Simulation summary

Within r2SCAN, the (11-20) surface of CoAlO3 (space group R3c) (no spin) is found to have a surface energy σ of 2.44 J/m2. The (1-10) surface of KTlRe2O8 (space group P-1) was studied in r2SCAN, where its surface energy σ equals 0.18 J/m2. The (30-2) facet of monoclinic HgBe3Te4 (space group C2) was studied in r2SCAN, where its surface energy σ equals 0.33 J/m2. Within PBEsol, the (100) facet of orthorhombic NaTlS (space group Pnma) is found to have a surface energy σ of 0.26 J/m2. The (210) facet of cubic caesium auride (space group Fm-3m) was studied in r2SCAN, where its surface energy σ equals 0.16 J/m2. Within r2SCAN+rVV10, the (001) facet of orthorhombic aluminium arsenide (space group Pbam) is found to have a surface energy σ of 0.90 J/m2. The (110) facet of monoclinic R-31 (space group P21) was studied in r2SCAN+rVV10, where its surface energy σ equals 0.18 J/m2. The (131) facet of orthorhombic CsPrCuTe3 (space group Cmcm) was studied in r2SCAN+rVV10, where its surface energy σ equals 0.36 J/m2. The (101) surface of C2H6B2F2 (space group P-1) was studied in r2SCAN+D4, where its surface energy σ equals 0.10 J/m2. The (01-12) surface of YTiTaO6 (space group P-3) was studied in r2SCAN, where its surface energy σ equals 0.90 J/m2. The (100) facet of tetragonal Ta5AlSb2 (space group I4/mcm) was studied in r2SCAN+rVV10, where its surface energy σ equals 1.98 J/m2. The (10-11) facet of rhombohedral Ba2BiNbO6 (space group R-3) was studied in r2SCAN, where its surface energy σ equals 0.65 J/m2. Within r2SCAN, the (211) facet of tetragonal Pb2Re2O9 (space group I-4) (remark: perhaps lowered by a distortion) is found to have a surface energy σ of 0.19 J/m2. Within r2SCAN, the (11-22) surface of LuBi (space group P-6m2) is found to have a surface energy σ of 0.64 J/m2. The (310) facet of monoclinic vanadium dioxide fluoride (space group Cc) was studied in r2SCAN (remark: may be polar), where its surface energy σ equals 0.47 J/m2. Within r2SCAN+rVV10, the (10-10) surface of NaSnN (space group P63mc) is found to have a surface energy σ of 1.00 J/m2. The (100) facet of triclinic KNaSb2Se4 (space group P1) was studied in r2SCAN+rVV10 (remark: may be polar), where its surface energy σ equals 0.22 J/m2. The (10-12) facet of hexagonal ZrPd2Be3 (space group P6/mmm) was studied in r2SCAN+rVV10, where its surface energy σ equals 2.36 J/m2. The (301) facet of tetragonal chlorine monofluoride (space group I4mm) was studied in r2SCAN+rVV10 (remark: perhaps lowered by a distortion), where its surface energy σ equals 0.03 J/m2. Within r2SCAN, the (100) facet of half-Heusler MnAuSn is found to have a surface energy σ of 1.04 J/m2. Within r2SCAN+rVV10, the (210) facet of clausthalite (lead monoselenide) is found to have a surface energy σ of 0.45 J/m2. Within r2SCAN+rVV10, the (001) facet of tetragonal Zn4SbPI2 (space group I-42m) (remark: may be polar) is found to have a surface energy σ of 0.81 J/m2. The (107) facet of tetragonal HfZrCu (space group I4mm) was studied in r2SCAN, where its surface energy σ equals 1.96 J/m2. Within r2SCAN, the (131) facet of monoclinic Sc5O6 (space group C2/m) is found to have a surface energy σ of 1.15 J/m2.